DFT results

## Nb2W2AlC3 [P6_3/mmc], (10-12) facet
r2SCAN meta-GGA results
surface energy: 2.03 J/m²

## Mg2NiGa [P6_3/mmc], spin polarisation off
r2SCAN meta-GGA results
formation energy: -0.26 eV per atom

## BeGe2Si3As2 [P-4m2]
r2SCAN meta-GGA results
shear modulus: 63 GPa
Young's modulus: 151 GPa

## MgZn4O5 [P2_1]
r2SCAN meta-GGA results
volume: 11.8 Å³ per atom